Calculated properties

## TaVMoC2 (tantalum vanadium molybdenum carbide) (#160), (11-20) slab, 9.1 Å thick film
N12 results
DOS near EF (about ±0.2 eV): 0.693 states/eV per atom

## Y2FeC2 (yttrium iron carbide) (#12), (010) slab, 10.0 Å thick film
r2SCAN results
DOS near EF (about ±0.2 eV): 0.418 states/eV per atom
electron spin polarization in an energy window around EF: 10.21 %
maximum atom-resolved spin moment: 1.994 μ_B

## Hf-Ta-Mo compound HfTa5Mo4 (#123), (110) slab, 6.8 Å thick film
HSE06 results
DOS near EF (about ±0.2 eV): 0.793 states/eV per atom

## V2AlC (vanadium aluminum carbide) (#160)
LDA results
DOS near EF (about ±0.2 eV): 0.541 states/eV per atom
mean Fermi velocity ⟨vF⟩: 3.166 10⁵ m/s

## CsCl-type YAl(110) surface, 10.1 Å thick film
vdW-DF3-opt1 results
DOS near EF (about ±0.2 eV): 0.629 states/eV per atom

## L10 PdCd(110) surface, 10.6 Å thick film
LDA results
DOS near EF (about ±0.2 eV): 0.348 states/eV per atom

## Ti2W2C3 (titanium tungsten carbide) (#12), (110) slab, 8.7 Å thick film
SCAN+rVV10 results
DOS near EF (about ±0.2 eV): 0.483 states/eV per atom

## Ta-Nb-Mo compound TaNb2Mo3 (#38), (010) slab, 6.4 Å thick film
MS-B86bl results
DOS near EF (about ±0.2 eV): 1.276 states/eV per atom

## Ti-Ru-Rh-Zn compound TiRuRhZn (#216), (110) slab, 10.6 Å thick film
LDA results
DOS near EF (about ±0.2 eV): 0.576 states/eV per atom

## Ti-Cu compound TiCu8 (#139)
PBEsol results
DOS near EF (about ±0.2 eV): 0.711 states/eV per atom

## LaUAs2 (lanthanum uranium arsenide) (#123), (110) slab, 11.8 Å thick film
PBEsol+D3(BJ) results
DOS near EF (about ±0.2 eV): 2.010 states/eV per atom
electron spin polarization in an energy window around EF: 82.83 %
maximum atom-resolved spin moment: 2.183 μ_B

## Ta-Nb-W compound TaNbW4 (#164), (10-10) slab, 11.7 Å thick film
SOGGA results
remark: doubtful
DOS near EF (about ±0.2 eV): 0.694 states/eV per atom

## Fe-Co-Pd compound Fe4Co3Pd (#141), (110) slab, 4.1 Å thick film
r2SCAN results
DOS near EF (about ±0.2 eV): 0.623 states/eV per atom
electron spin polarization in an energy window around EF: -57.70 %
maximum atom-resolved spin moment: 3.242 μ_B

## Mg-Nb-Zn compound MgNbZn2 (#123)
r2SCAN results
DOS near EF (about ±0.2 eV): 0.291 states/eV per atom
mean Fermi velocity ⟨vF⟩: 5.806 10⁵ m/s

## Nb-Ni compound Nb5Ni, (010)-oriented film, ≈13-Å-thick layer, film plane {110} in the underlying cubic frame, outermost Nb exchanged for Ta
HSE06 results
DOS near EF (about ±0.2 eV): 0.900 states/eV per atom

## Sn2SiGe2(100) surface (#12), 9.4 Å thick film
PBEsol results
remark: doubtful
DOS near EF (about ±0.2 eV): 0.546 states/eV per atom

## Zr3GeO(100) surface (#63), 7.0 Å thick film
HSE06 results
DOS near EF (about ±0.2 eV): 0.445 states/eV per atom

## Ta-Ru-Al compound TaRu3Al2 (#123), (110) slab, 8.7 Å thick film
PBEsol results
remark: doubtful
DOS near EF (about ±0.2 eV): 0.763 states/eV per atom

## Ir-Ni compound Ir3Ni (#123), (110) slab, 5.7 Å thick film
vdW-DF-cx results
DOS near EF (about ±0.2 eV): 1.346 states/eV per atom

## Ni5Ge (nickel germanide) (#67), (110) slab, 6.0 Å thick film
HSE06 results
DOS near EF (about ±0.2 eV): 0.260 states/eV per atom
electron spin polarization in an energy window around EF: -10.48 %
maximum atom-resolved spin moment: 0.975 μ_B

## Hf-In compound Hf3In4 (#127), (100) slab, 15.2 Å thick film
LDA results
DOS near EF (about ±0.2 eV): 1.001 states/eV per atom

## Ti-Ni compound Ti2Ni3 (#63)
r2SCAN results
DOS near EF (about ±0.2 eV): 0.660 states/eV per atom

## MgSc3In (Cmcm)
PBEsol results
DOS near EF (about ±0.2 eV): 1.215 states/eV per atom

## Nb-Mo compound Nb11Mo (#65), (010) slab, 13.8 Å thick film
PBEsol results
DOS near EF (about ±0.2 eV): 1.308 states/eV per atom